## SnCrS$_{2}$ (C2/m)
DFT (r2SCAN) results
mean Bader charge (Cr): 1.40 e
mean Bader charge (Sn): 0.51 e
mean Bader charge (S): -0.96 e

## ThBaCs$_{2}$S$_{4}$ (P2/m)
r²SCAN+rVV10 results
mean Bader charge (Cs): 0.79 e
mean Bader charge (Ba): 1.46 e
mean Bader charge (Th): 2.37 e
mean Bader charge (S): -1.35 e